Calculated properties

We ran HISS on W_In point defect close to the interface of amorphous HfO₂ on amorphous In₃GaZn₂O₈ (distance to interface 2 = 0.7 Å, in a-In₃GaZn₂O₈, O coordination number 6) (remark: one site in one model; shallow levels aren't counted; includes a wider rearrangement of the stack) and found that its stable charge across the gap of amorphous In3GaZn2O8 is 3 e.